monoclinic Ca10VO4(PO4)5F2 (Pm, no. 6) by r2SCAN → volume 12.6 Å³/atom